DFT results

crystal  symmetry  case  functional  SC transition temperature (r2SCAN, electron-doped, 0.05 e⁻/atom) [K]  anisotropic T$_c$ at a doping of 0.05 electrons per atom (r2SCAN) [K]  EPC constant λ at an n-type doping level of 0.05 electrons/atom (r2SCAN)  Allen-Dynes logarithmic average frequency ω$_{ln}$ for n-type doping of 0.05 carriers per atom, calculated with r2SCAN [meV]
orthorhombic PdSe$_2$  Pbca  carriers: electrons, per-atom: 0.05  DFT (r2SCAN)  1.7  2.0  0.52  12.0
Mg$_2$Ga$_2$Te$_5$  P$\bar{3}$m1  carriers: electrons, per-atom: 0.05  DFT (r2SCAN)  1.9  1.9  0.58  8.5